Simulation summary

Compound	Symmetry	Case	Theory	Mean In–Te NN distance [Å]	Mean Al–Te NN distance [Å]
CuIn₀.₅Al₀.₅Te₂	#122	chemically disordered alloy	r2SCAN+rVV10	2.80	2.64